Simulation summary

Crystal & Symmetry & Case & Method & Result \\
\hline
Ba2GaO3Br & P4/nmm & - & DFT-PBEsol & ε(0) 16.6 \\
CaS3 & Aea2 & -2.25% biaxial strain in the (001) plane & DFT-PBEsol & lowest zone-center optical phonon frequency (negative if imaginary) 45.22 cm⁻¹ \\
TiSnS4 & I-4 & - & DFT-PBEsol & cell volume per atom 25.4 A^3/atom \\
ZnNi2Cu3 & P6/mmm & on the lattice of MgNi2Cu3 & HSE12s & calculated energy gap 0.00 eV \\
Ag7Cu & Fm-3m & - & DFT-r2SCAN & electron-phonon coupling constant λ 0.172; electron MFP at 300 K 37.52 nm \\
LaPdZnGe2 & I-4m2 & +1% biaxial strain in the (110) plane & DFT-HSE06 & cell volume per atom 19.6 A^3/atom \\
KLa2NbO6 & C2/m & +2% biaxial strain in the (001) plane & rev-vdW-DF2 & calculated minimum direct band gap 3.772 eV \\
ZrPtNiCu & Pmmm & - & DFT-r2SCAN & density of states within about 0.2 eV of the Fermi energy 0.803 states/eV per atom; average electron speed at the Fermi level 2.970 10⁵ m/s; orientationally averaged unscreened plasma frequency 4.270 eV; ρ_0λ averaged over transport directions 11.15 10⁻¹⁶ Ω m² \\